Computed values

Task: estimate the DFT-r2SCAN result for Al3CoHf3Si2 in P-62m.
Answer: principal component of the electric field gradient at the hafnium site -6.45 ×10²¹ V/m², asymmetry parameter η of the Hf EFG tensor 0.20, magnitude of the Hf quadrupole coupling constant 526 MHz, highest-frequency Hf NQR line 112 MHz, principal component of the electric field gradient at the cobalt site -0.87 ×10²¹ V/m² and asymmetry parameter η of the Co EFG tensor 0.00

Task: estimate the DFT-r2SCAN result for Cu4KAsS4 in P21.
Answer: bandgap pressure coefficient αP -33.9 meV/GPa, theoretical band-gap deformation potential dE_g/d ln V 1.54 eV and bulk modulus 45.5 GPa

Task: estimate the DFT-r2SCAN result for CaRhSb in Pnma.
Answer: colour parameter L* 65, CIE a* 6, colour coordinate b* -3 and chroma C* 7

Task: estimate the DFT-r2SCAN result for Ga4CuLa in Cmcm.
Answer: ωp 4.47 eV, Fermi velocity vF (rms) 6.49 ×10⁵ m/s, product of resistivity and mean free path 17.5 ×10⁻¹⁶ Ω m², smallest principal plasma frequency 4.02 eV, ħω_p (max) 4.83 eV and resistivity scaling figure of merit ρλ for the best axis 15.4 ×10⁻¹⁶ Ω m²